Q: What does r2SCAN meta-GGA give for an O atom (bonded to 4 Zn; 3.22 Å from the defect) at an O vacancy (charge +2; the missing O was bonded to 2 Ga and 1 Zn; nearest metals Ga at 1.8 Å, Zn at 2.0 Å, Ga at 2.7 Å, Zn at 3.0 Å and Zn at 3.5 Å) in a-In–Ga–Zn–O with cation ratio In:Ga:Zn = 1:3:6 (remark: such values missed their lab check; a learned potential made the glass; includes a lasting rearrangement of the glass)?
A: The ¹⁷O quadrupole coupling C_Q (eQV_zz/h) is 1.57 MHz and the η<sub>Q</sub> is 0.62.